DFT results

Formula	Space group	Method	Optical birefringence (extraordinary minus ordinary)
TiAuAl	F-43m	EV93	0.000